DFT results

crystal, space group, functional, calculated minimum direct energy gap [eV]
LuInF6, P21/m, hybrid DFT (HSE06), 7.03